Simulation summary

Compound & Space group & Functional & Remark & Energy of mixing from InS and InTe in the Pnnm structure [meV/atom] \\
\hline
In2TeS & Pmn21 & WC & doubtful: it includes the strain energy of another functional's geometry & 47.62 \\